Calculated properties

With r2SCAN meta-GGA, we obtain for the (001) surface plane of Ir2CaSi2 in I4/mmm, no. 139 (outermost layer a half-occupied layer of Ca, subsurface Si) a direction-averaged surface stress (tensile positive) of 0.4 N/m.
Calculations on B vacancy in cubic BAs in F-43m with r2SCAN with HSE06 band edges (remark: further charges may be stable) yield an emission FWHM at 300 K for electron capture in charge state 0 of 0.24 eV.
With r2SCAN+rVV10, we obtain for the (110) surface plane of rock-salt CaSe (outermost layer CaSe, subsurface CaSe, from the bulk band edges) a valence band maximum below the vacuum level of 5.02 eV.
Calculations on the (100) surface plane of Pd8Ge in I4/mmm, no. 139 (outermost layer a half-occupied layer of Pd2Ge, subsurface 3 Pd) with r2SCAN meta-GGA yield a vertical relaxation of surface palladium (negative towards the centre of the slab) of -0.09 Å and a vertical relaxation of surface germanium (negative towards the centre of the slab) of -0.38 Å.
Calculations on an aluminum substitutional on silicon in Ag2CaSiSe4 in I222, no. 23 (in the growth that favours it most) with r2SCAN+rVV10 with HSE06 band edges (remark: Its formation energy is below zero at every Fermi level, so either the crystal takes up this defect in bulk, or a competing phase that would limit it isn't listed) yield a defect formation energy ΔH_D,q (q = 0, E_F = E_V) of -0.35 eV and a defect formation energy ΔH_D,q (q = -1, E_F = E_V) of -0.33 eV.
With r2SCAN meta-GGA, we obtain for InZn2CuSe4 in I-42m, no. 121 an E_f of -0.70 eV per atom.
Calculations on a random alloy of Ga0.733Mn0.267Sb in F-43m with r2SCAN+rVV10 yield an E_f of -0.10 eV per atom.
With r2SCAN with HSE06 band edges, we obtain for a nickel substitutional on zinc in ZnBeGe2As4 in I-42m, no. 121 (in the growth that favours it most) a defect formation energy E^f for a mid-gap Fermi level of 0.81 eV.
Calculations on K on Ba's site in BaGeO3 in P212121 (in the growth that favours it most) with r2SCAN with HSE06 band edges yield a defect formation energy E^f for a mid-gap Fermi level of 0.45 eV.
Calculations on Zn4Te3Se in P-43m, no. 215 with r2SCAN+rVV10 yield a theoretical direct band gap with SOC of 1.34 eV.
Calculations on the neutral phosphorus vacancy in CuPt-ordered Ga2AsP (P-rich) with r2SCAN meta-GGA yield a formation energy of the unrelaxed defect of 4.23 eV and a total moment difference (final − initial) of 1 Bohr magnetons.
Calculations on antisite magnesium on the barium sublattice in double perovskite WMgBa2O6 (in the growth that favours it most) with r2SCAN with HSE06 band edges yield a defect formation energy E^f for a mid-gap Fermi level of 1.96 eV.